DFT results

Task: estimate the r²SCAN result for V_Nb× in TiNbZn2 (P4/mmm, #123) (supercell size: 32 atoms).
Answer: N(E) within ~0.4 eV of EF 0.705 states/eV per atom

Task: estimate the HSE06 result for Pt2Ni8Ga (C2/m, #12).
Answer: N(E) within ~0.4 eV of EF 0.342 states/eV per atom, spin polarization near the Fermi level -30.04 % and maximum local spin moment 1.089 Bohr magnetons

Q: What does r²SCAN+rVV10 give for V_Hf× in MgSc2Hf (R-3m, #166) (supercell size: 36 atoms)?
A: The N(E) within ~0.4 eV of EF is 1.097 states/eV per atom.

Q: What does SOGGA give for Si_Al in La4AgZn2Al (R-3m, #166) (1 of 4 replaced)?
A: The N(E) within ~0.4 eV of EF is 0.960 states/eV per atom.

Q: What does r²SCAN+SOC give for Sc_La× (site 2 of 2) in La3Y12Sc (P4/mmm, #123) (supercell size: 32 atoms)?
A: The N(E) within ~0.4 eV of EF is 1.623 states/eV per atom.

Task: estimate the PBEsol result for Zr_Hf in HfPtNiZn (I-4m2, #119) (1 of 8 replaced).
Answer: N(E) within ~0.4 eV of EF 0.500 states/eV per atom

Q: What does r²SCAN+rVV10 give for Ag_Co in full-Heusler FeCo2Ge (1 of 16 replaced)?
A: The N(E) within ~0.4 eV of EF is 0.306 states/eV per atom, the spin polarization near the Fermi level is -1.42 %, the total magnetization of the cell is 46.06 Bohr magnetons and the maximum local spin moment is 3.142 Bohr magnetons.

Q: What does HISS give for V_P× in Pa3P4 (I-43d, #220) (supercell size: 28 atoms)?
A: The N(E) within ~0.4 eV of EF is 0.749 states/eV per atom.

Q: What does r²SCAN+rVV10 give for Al_Co in W2RhCo (I4/mmm, #139) (1 of 8 replaced)?
A: The N(E) within ~0.4 eV of EF is 0.571 states/eV per atom.

Task: estimate the r²SCAN result for Li_Zn in Ti2ZnN MAX phase (1 of 8 replaced).
Answer: N(E) within ~0.4 eV of EF 0.540 states/eV per atom

Task: estimate the LDA result for V_Si× (site 3 of 3) in ZrCoSi3 (Cmmm, #65) (supercell size: 50 atoms).
Answer: N(E) within ~0.4 eV of EF 0.394 states/eV per atom

Q: What does HSEsol give for Au_Hf in Hf2Ge (I4/mcm, #140) (1 of 16 replaced)?
A: The N(E) within ~0.4 eV of EF is 0.409 states/eV per atom.

Q: What does SOGGA give for Li2CdCoN2 (Cm, #8)?
A: The N(E) within ~0.4 eV of EF is 0.496 states/eV per atom.

Q: What does HSE06 give for Sn substituting for Nb in a sheet of PdNb2Te6 (1 in 6)?
A: The N(E) within ~0.4 eV of EF is 0.229 states/eV per atom.

Task: estimate the GFN1-xTB (tight binding) result for Ta substituting for Ti in TiSe2 (C2/m) (1 in 12).
Answer: N(E) within ~0.4 eV of EF 1.718 states/eV per atom

Q: What does HSE06 give for N substituting for C (next to 3 Hf and 1 Ta) in HfTaSi2C4 (P3m1) (6.25% N)?
A: The N(E) within ~0.4 eV of EF is 0.187 states/eV per atom.